Simulation summary

According to r²SCAN+rVV10, Bi$_8$Ga$_{15}$RuP$_8$ (space group C2) has a magnetic moment of 0.00 μB per atom.
According to the study of a defect (r²SCAN+rVV10, against HSE06's band edges), interstitial Fe in MgCaSrP$_2$ (space group Cmc2$_1$) has a defect's formation energy in mid-gap, under the growth that favours it of 1.75 eV and an interstitial's formation energy in mid-gap, from its element of 1.75 eV.
According to r²SCAN+rVV10, Sr2CuSn6 (space group Amm2) has a magnetic moment of 0.00 μB per atom.
According to r²SCAN, ThBa2O4 (space group Pbca) has a volume of 20.0 Å³ per atom.